First-principles data

| Crystal | Method | Remark | Nearest-neighbour distance to W at the saddle point for the most facile hop [Å] | Adatom height at the transition state of the easiest hop, relative to the clean surface's outermost atom [Å] | Bader charge at the transition state for the most favourable hop [e] | abs(m<sub>s</sub>) of the adatom from Hirshfeld partitioning, saddle point of the lowest-barrier hop [μ_B] |
|---|---|---|---|---|---|---|
| single silicon atom on the (100) face of tungsten | r2SCAN+rVV10 | the slab's magnetism may be an artefact | 2.45 | 1.75 | -0.28 | 0.00 |